bond cleavage in CH3CH(CH3)OH* to yield CH3C(CH3)OH* and H* on Ru(0001) with an acetylacetonate adlayer of 2.5 ligands nm⁻² (1.59 nm² cell, acac: acetylacetonate) was studied in optB88-vdW//rev-vdW-DF2 (remark: the same calculation in rev-vdW-DF2 missed its lab check on clean surfaces' barriers; the barrier may be too high, as the path starts above the reactants' lowest state), where its energy barrier for the surface reaction from the adsorbed initial state equals 1.46 eV and its apparent activation energy relative to the gas-phase reactant equals 0.33 eV.
Within RPBE//rev-vdW-DF2, CH3CH(CH3)OH* → CH3CH(CH3)O* + H* on ethylbenzene-precovered Mo(110) (1.7 molecules/nm²) (1.75 nm² cell, PhEt: ethylbenzene) (remark: the search may have missed a lower arrangement of the layer; the reactant is unbound in this method, so this means little) is found to have an energy barrier for the surface reaction from the adsorbed initial state of 0.38 eV.
the reaction CH3OH* → CH3* + OH* on Rh(111) precovered with 2.5 Me-amd per nm² (1.57 nm² cell, Me-amd: N,N'-dimethylacetamidinate) was studied in rev-vdW-DF2 (remark: this method missed its lab check on clean surfaces' barriers; the barrier may be too high, as the path starts above the reactants' lowest state), where its energy barrier for the surface reaction from the adsorbed initial state equals 1.93 eV, its activation energy of the reverse reaction from the separately adsorbed products equals 2.04 eV and its apparent activation energy relative to the gas-phase reactant equals 1.19 eV.
Within r2SCAN+rVV10//rev-vdW-DF2, CFO(a) → CO(a) + F(a) on the Ir(100) facet (remark: the same calculation in rev-vdW-DF2 missed its lab check) is found to have an energy barrier for the surface reaction from the adsorbed initial state of 0.49 eV.
Within optB88-vdW//rev-vdW-DF2, the reaction Al(Me-amd)(CH3)2* → Al(CH3)2* + Me-amd* on Al/Cu-terminated θ-CuAl2(101) (Me-amd: N,N'-dimethylacetamidinate) (remark: the same calculation in rev-vdW-DF2 missed its lab check; the top lies below the separated reactants or products) is found to have an energy barrier for the surface reaction from the adsorbed initial state of 0.16 eV and an apparent activation energy relative to the gas-phase reactant of -1.31 eV.
the decomposition of chemisorbed or physisorbed CHCNH to surface-bound CHCN and H on Co/Si-terminated CoSi2(110) was studied in rev-vdW-DF2 (remark: this method missed its lab check), where its energy barrier for the surface reaction from the adsorbed initial state equals 0.92 eV.
Within RPBE//rev-vdW-DF2, the formation of surface-bound Al(N(CH3)2) and N(CH3)2 fragments from adsorbed Al(N(CH3)2)2 on the (110) face of RuAl terminated by aluminum and ruthenium is found to have an energy barrier for the surface reaction from the adsorbed initial state of 0.27 eV.
the reaction Al(Me-amd)I* → Al(Me-amd)* + I* on Al-terminated NiAl(100) (Me-amd: N,N'-dimethylacetamidinate) was studied in RPBE//rev-vdW-DF2, where its energy barrier for the surface reaction from the adsorbed initial state equals 0.72 eV.